DFT results

| Compound | Space group | Theory | Result |
|---|---|---|---|
| NaCdBi | Pnma | r2SCAN | crystal density 6.62 g/cm^3; cohesive energy (E_coh) 1.82 eV/atom; density of states at the Fermi energy 0.03 per eV per atom |
| MgIr4Zn3 | P4/mmm | r2SCAN | atomic volume 13.8 Å³ per atom |